## polar orthorhombic HfO2 (space group Pca2_1), titanium dopant on a hafnium site, charge +2, spin 1, about C1 symmetry, nucleus: Hf with 7 O at 2.09 to 2.21 Å, 2.17 Å from the atom with the most spin
r2SCAN on HSE06 geometries results
remark: hardly checked against measurements for such a metal; a lower, rearranged state exists; the electron may be partly the host's own; the isotropic part lacks core polarization
¹⁷⁷Hf Fermi contact hyperfine interaction: -9.69 MHz
¹⁷⁷Hf anisotropic hyperfine parameter b (A∥ = a + 2b): -0.39 MHz

## clean AlN(10-10), surface Al atom (bonded to 3 N, and to C of the adsorbate; 0.1 Å above the adsorbate-free surface's top heavy atom) beside reacted AlEt3 (split into C4H10Al (on Al and N) and C2H5 (on Al)), coverage = 1.08/nm2
r2SCAN on r2SCAN+rVV10 geometries results
remark: other products may be lower
ground-state Bader charge of Al: 2.36 e
q_Bader(Al) with the core hole (hole charge included): 2.53 e

## gaseous SiMe(NMe2)2, name: bis(dimethylamido)(methyl)silicon
binary-encounter-Bethe (BEB) theory on G0W0 levels//ωB97X-D3(BJ) results
remark: not checked against measurements
Maxwellian-averaged ionization rate coefficient at an electron temperature of 2 eV: 1.2e-15 m³/s
Maxwellian-averaged ionization rate coefficient at an electron temperature of 3 eV: 7.1e-15 m³/s
Maxwellian-averaged ionization rate coefficient at an electron temperature of 5 eV: 3.8e-14 m³/s
Maxwellian-averaged ionization rate coefficient at an electron temperature of 10 eV: 1.8e-13 m³/s

## gaseous Rh(GeH3)(CO)4
ωB97X-D3(BJ) results
dipole moment: 0.99 D